r²SCAN+rVV10 predicts that monoclinic Al₄CrO₅(OH)₅ (P2₁/m) has a calculated band gap Eg of 3.85 eV.
r²SCAN with independent particles and HSE06's gap, where absorption reaches 1 per μm predicts that tetragonal Na₁₂Ti₂SiS₁₂ (P-42₁c) (gap: HSE06, wavelength: 589, thickness: 500) has an absorption onset (α = 1 μm⁻¹) of 3.46 eV.
DFT (r2SCAN) gives tetragonal K₃Nb₂O₆ (I4/mmm) a net magnetization of 0.05 μB/atom.
DFT (r2SCAN) predicts that orthorhombic Na₄Al₃Si₃O₁₂(NO₃) (Ccc2) has an electronic contribution to the dielectric constant of 2.21, a minimum optical vibrational frequency of -42 1/cm and a wavenumber of the highest vibrational mode at the Brillouin zone center with TO–LO splitting of 1428 1/cm.
hybrid DFT (HSE06) predicts that trigonal Ba₂OF₂ (P-3m1) has a calculated band gap Eg of 5.11 eV.
r²SCAN+rVV10 predicts that trigonal Mg₃W₄Se₈Br₆ (P312) has a net magnetization of 0.00 μB/atom.
BEEF-vdW gives Ac3RuIr2Sn3 (P-62m) an E_form of -0.64 eV/atom.
DFT (PBEsol) predicts that rhombohedral RbNbO₃ (R3m) has a ρ of 5.60 g/cm³.